Q: What does LDA give for the AgCuO2 (0 1 0) surface (space group C2/m) (8.5 Å film)?
A: The density of states within about 0.2 eV of the Fermi energy is 0.656 states/eV per atom.

Task: estimate the rSCAN result for an isolated sheet of 1T-titanium(IV) selenide (1 layer).
Answer: density of states within about 0.2 eV of the Fermi energy 0.277 states/eV per atom